formula; symmetry; case; method; remark; e²qQ/h (⁹¹Zr) [MHz]; net spin within the atom's Voronoi cell [electrons]
baddeleyite (zirconium dioxide); -; Ga_{Zr}-Ta_{Zr}, charge +1, spin 1/2, about C1 symmetry, nucleus: Zr with 7 O at 2.04 to 2.27 Å, 2.27 Å from the atom with the most spin; r2SCAN on HSE06 geometries; a lower, rearranged state exists; -32.9; -0.014
HfZrO4; Pc; F on O's site next to Mg on Hf's site, polar orthorhombic phase, Hf and Zr in alternate (001) planes, charge 0, spin 1/2, on the O site with 1 Hf and 2 Zr at a mean 2.11 Å, about C1 symmetry, nucleus: Zr with 7 O at 2.01 to 2.27 Å, 2.27 Å from the atom with the most spin; r2SCAN on HSE06 geometries; this charge is never the stable one; -32.5; -0.011